Computed values

r²SCAN+U predicts that trigonal PdNiZnF6 [P-31c] has a F 2p electron count per atom (filled states) of 5.7 and a centre of gravity of the occupied F 2p states with respect to the top of the valence band of -3.93 eV.

r²SCAN+rVV10 gives Tl2BaNbCl8 [P2/m] a Cl 3p electron count per atom (filled states) of 5.5 and a centre of gravity of the occupied Cl 3p states with respect to the top of the valence band of -3.44 eV.

r2SCAN gives tetragonal SnNi6Sb [P4/mmm] a Sb 5s electron count per atom (filled states) of 1.6, an EF-referenced center of mass of the occupied Sb 5s partial DOS of -11.10 eV, a Sb 5p electron count per atom (filled states) of 3.5 and an EF-referenced center of mass of the occupied Sb 5p partial DOS of -5.55 eV.

r2SCAN predicts that monoclinic Ir2BaSb2 [P2_1/m] has a Ba 5p electron count per atom (filled states) of 6.0, an EF-referenced center of mass of the occupied Ba 5p partial DOS of -13.23 eV, an Ir 5d electron count per atom (filled states) of 8.3, an EF-referenced center of mass of the occupied Ir 5d partial DOS of -2.51 eV, a Sb 5s electron count per atom (filled states) of 1.6 and an EF-referenced center of mass of the occupied Sb 5s partial DOS of -9.99 eV.

r²SCAN+U gives monoclinic SrMn3O13P3 [P2_1/m] a Mn 3d electron count per atom (filled states) of 4.9, a centre of gravity of the occupied Mn 3d states with respect to the top of the valence band of -3.63 eV, a P 3p electron count per atom (filled states) of 1.0, a centre of gravity of the occupied P 3p states with respect to the top of the valence band of -5.74 eV, an O 2p electron count per atom (filled states) of 5.1 and a centre of gravity of the occupied O 2p states with respect to the top of the valence band of -3.52 eV.

r²SCAN+rVV10 gives rhombohedral Ga4InSb5 [R3m] an In 5s electron count per atom (filled states) of 1.1, a centre of gravity of the occupied In 5s states with respect to the top of the valence band of -6.26 eV, an In 5p electron count per atom (filled states) of 1.9, a Ga 4s electron count per atom (filled states) of 1.2, a centre of gravity of the occupied Ga 4s states with respect to the top of the valence band of -7.12 eV and a Ga 4p electron count per atom (filled states) of 2.0.

r²SCAN+rVV10 gives C10H15N9Zn [P-1] a Zn 3d electron count per atom (filled states) of 9.9, a centre of gravity of the occupied Zn 3d states with respect to the top of the valence band of -4.90 eV, a C 2p electron count per atom (filled states) of 2.8, a centre of gravity of the occupied C 2p states with respect to the top of the valence band of -5.43 eV, a N 2p electron count per atom (filled states) of 3.3 and a centre of gravity of the occupied N 2p states with respect to the top of the valence band of -4.25 eV.

r2SCAN gives monoclinic Ca6Si2NH [P2_1/c] a Si 3p electron count per atom (filled states) of 4.4, a centre of gravity of the occupied Si 3p states with respect to the top of the valence band of -0.90 eV, a N 2p electron count per atom (filled states) of 4.9, a centre of gravity of the occupied N 2p states with respect to the top of the valence band of -2.28 eV, a H 1s electron count per atom (filled states) of 1.7 and a centre of gravity of the occupied H 1s states with respect to the top of the valence band of -4.91 eV.

r2SCAN gives orthorhombic IrHfSc2 [Cmcm] a Sc 3d electron count per atom (filled states) of 1.8, an EF-referenced center of mass of the occupied Sc 3d partial DOS of -1.77 eV, a Hf 5d electron count per atom (filled states) of 3.1, an EF-referenced center of mass of the occupied Hf 5d partial DOS of -1.84 eV, an Ir 5d electron count per atom (filled states) of 8.0 and an EF-referenced center of mass of the occupied Ir 5d partial DOS of -3.26 eV.

r²SCAN+U+rVV10 predicts that tetragonal MnLiKI4 [I-4] has a K 3p electron count per atom (filled states) of 6.0, a centre of gravity of the occupied K 3p states with respect to the top of the valence band of -12.93 eV, a Mn 3d electron count per atom (filled states) of 5.3, a centre of gravity of the occupied Mn 3d states with respect to the top of the valence band of -3.78 eV, an I 5p electron count per atom (filled states) of 5.6 and a centre of gravity of the occupied I 5p states with respect to the top of the valence band of -1.39 eV.

r²SCAN+rVV10 predicts that Rb5CuO2Te [P4/mmm] has a Te 5s electron count per atom (filled states) of 1.8, a centre of gravity of the occupied Te 5s states with respect to the top of the valence band of -9.97 eV, a Te 5p electron count per atom (filled states) of 5.3 and a centre of gravity of the occupied Te 5p states with respect to the top of the valence band of -1.63 eV.

r²SCAN+rVV10 predicts that monoclinic La4N2Te3 [C2/c] has a La 5d electron count per atom (filled states) of 1.8, a centre of gravity of the occupied La 5d states with respect to the top of the valence band of -2.40 eV, a La 4f electron count per atom (filled states) of 0.2, a centre of gravity of the occupied La 4f states with respect to the top of the valence band of -1.17 eV, a N 2p electron count per atom (filled states) of 3.9 and a centre of gravity of the occupied N 2p states with respect to the top of the valence band of -1.46 eV.